Simulation summary

[HSE06 hybrid DFT] α-quartz GeO2 in P3121, interstitial Mo, with the pure elements as reservoirs (remark: a lower state may be missing; an unsure finite-size correction; a hybrid suits this metal reservoir poorly; not checked against measurements): formation energy (charge +6, Fermi level at VBM) = -9.70 eV